Q: What does DD-PBE0 on HSE06 geometries give for a Cu dopant on a Ga site in wurtzite gallium(III) nitride (charge 0, spin 1, about Cs symmetry, nucleus: Ga with 4 N at 1.94 to 1.96 Å, 3.19 Å from the atom with the most spin, mean of 2 alike)?
A: The CQ(⁶⁹Ga) is 5.38 MHz and the Voronoi spin population of the atom is 0.001 electrons.